Simulation summary

Within r2SCAN+U, CoPtGa2O6 (P-1) is found to have a calculated energy band gap of 1.41 eV.

Within r2SCAN, Fe3IrPd2 (Cmmm) is found to have a total magnetic moment per atom of 0.00 μB per atom.

Within r2SCAN+rVV10, orthorhombic AgC₂Sb (Immm) is found to have a density ρ of 6.29 g/cm3, a signed distance to the hull of all other phases (positive above) of 312 meV per atom, a cohesive energy of 5.03 eV per atom and a total DOS at the Fermi energy of 0.22 per eV per atom.

monoclinic Rb₃LiMn₂ScF₁₁ (C2/m) was studied in r2SCAN+U, where its bulk modulus B_0 equals 54 GPa.

Within r2SCAN, cubic Co₃Ge (Fm-3m) is found to have a maximum atomic magnetic moment μ_max of 1.85 μB, a saturation magnetization of 1.15 T, a magnitude of the spin polarisation P at the Fermi energy of 54 % and a magnetic energy difference ΔE = E_other − E_FM (lowest-energy other order) of 116 meV per magnetic atom.

Within HSE06, Ra4BaThNb2O12 (C2/m) (no spin) is found to have a formation energy of -3.00 eV per atom.

cubic scandium(III) oxide was studied in r2SCAN+U, where its density ρ equals 3.85 g/cm3. In experiments on it, the density is 3.864 g/cm³ (cubic, 298 K).

monoclinic sodium tetratungstate (C2/m) was studied in r2SCAN, where its atomic volume equals 13.7 A^3/atom.

Within HSE06, chalcopyrite magnesium silicon arsenide (I-42d) is found to have an atomic volume of 23.4 A^3/atom.

tetragonal FeRhAl₂ (P4/mmm) was studied in r2SCAN, where its maximum atomic magnetic moment μ_max equals 2.14 μB, its saturation magnetization equals 0.00 T, its magnitude of the spin polarisation P at the Fermi energy equals 0.00 % and its magnetic energy difference ΔE = E_other − E_FM (lowest-energy other order) equals -49 meV per magnetic atom.

Within HSE06, Co2Ge3S8 (P-4) is found to have a calculated energy band gap of 2.75 eV.

the tetragonal YMn₂GaGe(001) surface (I4mm) was studied in r2SCAN, where its γ_surf equals 1.64 J/m^2.